hybrid DFT (HSE06) predicts that Fe₃Co₂Pt₃Ni₄ in Pm has a near-Fermi-level density of states (DOS, window half-width ≈ 0.4 eV) of 0.243 states/eV per atom, a spin polarisation of the electronic states near the Fermi level of -20.31 % and a highest spin magnetic moment among all atomic sites of 3.526 Bohr magnetons.
rev-vdW-DF2 gives the Pb_Ge defect in La₁₀Ge₃As₃ in P-62m (1 of 6 replaced) a near-Fermi-level density of states (DOS, window half-width ≈ 0.4 eV) of 0.945 states/eV per atom.
DFT-PBEsol gives the N_O defect in AgSO₄ in I-4 (1 of 16 replaced) a near-Fermi-level density of states (DOS, window half-width ≈ 0.4 eV) of 0.317 states/eV per atom.
r²SCAN+SOC predicts that a neutral Ca vacancy in Ca2Pd3AgSb4 in P-4m2 (30-atom cell) has a near-Fermi-level density of states (DOS, window half-width ≈ 0.4 eV) of 0.431 states/eV per atom.
hybrid DFT (HSE06) predicts that Mo substituting for Cr in C11b Cr2Al in I4/mmm (5.56% Mo) has a near-Fermi-level density of states (DOS, window half-width ≈ 0.4 eV) of 0.470 states/eV per atom.
TM predicts that the V_La[0] defect in CaLa₆Te₈ in I4/mmm (periodic cell with 30 atoms) (remark: doubtful) has a near-Fermi-level density of states (DOS, window half-width ≈ 0.4 eV) of 0.327 states/eV per atom.
HSEsol predicts that a neutral Rh vacancy (12-fold site) in Ce4Rh12Si in Im-3m (34-atom cell) has a near-Fermi-level density of states (DOS, window half-width ≈ 0.4 eV) of 0.646 states/eV per atom.
r²SCAN+SOC gives In₅S₇ in C2/m a near-Fermi-level density of states (DOS, window half-width ≈ 0.4 eV) of 0.159 states/eV per atom.
DFT (r2SCAN) gives antiperovskite La3InO in Pm-3m a near-Fermi-level density of states (DOS, window half-width ≈ 0.4 eV) of 0.668 states/eV per atom.
DFT (r2SCAN) gives the Ag_Pd[0] defect (site 1 of 4) in FePd₉Ag₂ in P4/mmm (periodic cell with 24 atoms) a near-Fermi-level density of states (DOS, window half-width ≈ 0.4 eV) of 0.777 states/eV per atom, a spin polarisation of the electronic states near the Fermi level of -27.49 %, a total spin magnetic moment of the cell of 10.84 Bohr magnetons and a highest spin magnetic moment among all atomic sites of 3.495 Bohr magnetons.
mBEEF gives the V_Se[0] defect (3-fold site) in Ti₂Se₃ in P2₁/m (periodic cell with 30 atoms) a near-Fermi-level density of states (DOS, window half-width ≈ 0.4 eV) of 0.783 states/eV per atom.
DFT (r2SCAN) predicts that the V_Ca[0] defect in CaRhZn in C2/m (periodic cell with 36 atoms) has a near-Fermi-level density of states (DOS, window half-width ≈ 0.4 eV) of 0.515 states/eV per atom.
r²SCAN+rVV10 gives Ba₄InO in I4₁/a a near-Fermi-level density of states (DOS, window half-width ≈ 0.4 eV) of 0.907 states/eV per atom.
DFT (r2SCAN) gives the Mn_Fe defect (next to 4 Fe and 8 Ni) in Fe₅Ni₄ in I4/mmm (1 of 15 replaced) a near-Fermi-level density of states (DOS, window half-width ≈ 0.4 eV) of 0.720 states/eV per atom, a spin polarisation of the electronic states near the Fermi level of -62.51 %, a total spin magnetic moment of the cell of 52.55 Bohr magnetons and a highest spin magnetic moment among all atomic sites of 3.545 Bohr magnetons.
DFT-PBEsol predicts that the V_Ni[0] defect in AgCuNiSn in R-3m (periodic cell with 32 atoms) has a near-Fermi-level density of states (DOS, window half-width ≈ 0.4 eV) of 0.408 states/eV per atom.
r²SCAN+SOC gives TiPdGe in P-62m a near-Fermi-level density of states (DOS, window half-width ≈ 0.4 eV) of 0.576 states/eV per atom.